DFT results

According to rigid-ion Morse (force field), Sn2SiGeO8 (Pmmm) has a transverse speed of sound in a polycrystal of 4.490 km/s and an elastic Debye temperature of 681.5 K.